{"formula": "Sn3Si5", "sg": "P-43m", "xc": "r2SCAN+rVV10", "remark": "doubtful: it includes the strain energy of another functional's geometry", "mixing energy relative to Si and Sn in the Fd-3m structure [meV/atom]": 143.7}